First-principles data

Pt10CdIn (space group Cmmm) (1 + 1 superlattice) was studied in r2SCAN meta-GGA, where its mean nearest-neighbour (NN) distance of cadmium for a coordination number of 12 equals 2.833 Å.